r2SCAN predicts that tetragonal Nb2Ga in #136 has a CIE L* of 80, a CIE a* of 2, a CIELAB yellow-blue coordinate b* of 3 and a C* value in CIELAB color space of 4.
r2SCAN gives HfNiPtAl in F-43m a CIE L* of 69, a CIE a* of -6, a CIELAB yellow-blue coordinate b* of -1 and a C* value in CIELAB color space of 6.
r2SCAN gives orthorhombic Zr4SnC2 in #63 a CIE L* of 72, a CIE a* of 0.00, a CIELAB yellow-blue coordinate b* of -2 and a C* value in CIELAB color space of 2.
r2SCAN gives orthorhombic Sr3Rh4Si4 in #71 a CIE L* of 79, a CIE a* of -1, a CIELAB yellow-blue coordinate b* of 5 and a C* value in CIELAB color space of 5.
r2SCAN gives CaScNi2Ga in Imm2 a CIE L* of 78, a CIE a* of 3, a CIELAB yellow-blue coordinate b* of 0.00 and a C* value in CIELAB color space of 3.
r2SCAN predicts that hexagonal Hf3AsP2 in #194 has a CIE L* of 77, a CIE a* of 0.00, a CIELAB yellow-blue coordinate b* of 17 and a C* value in CIELAB color space of 17.
r2SCAN gives hexagonal SrCa4InAl5 in #187 a CIE L* of 78, a CIE a* of 0.00, a CIELAB yellow-blue coordinate b* of -1 and a C* value in CIELAB color space of 1.
r2SCAN+rVV10 gives In2Se in P-3m1 a CIE L* of 82, a CIE a* of -7, a CIELAB yellow-blue coordinate b* of 0.00 and a C* value in CIELAB color space of 7.